DFT results

Crystal  System  Method  Remark  Result
single gas-phase pair of neutral Sb and Hg atoms  lowest electronic state found, the interaction energy over the bare nuclei's repulsion  scalar-relativistic r2SCAN  not checked against measurements  screening function at an interatomic distance of 0.9 Å 0.00832; screening function at an interatomic distance of 1 Å 0.00590; screening function at an interatomic distance of 1.1 Å 0.00418; screening function at an interatomic distance of 1.2 Å 0.00296; screening function at an interatomic distance of 1.3 Å 0.00208; screening function at an interatomic distance of 1.4 Å 0.00146
single gas-phase pair of neutral Te and Pb atoms  lowest electronic state found, the interaction energy over the bare nuclei's repulsion  scalar-relativistic r2SCAN  not checked against measurements; lacks spin-orbit coupling, which matters here  screening function at an interatomic distance of 2 Å 6.54e-05; screening function at an interatomic distance of 2.2 Å -6.81e-05; screening function at an interatomic distance of 2.4 Å -0.000136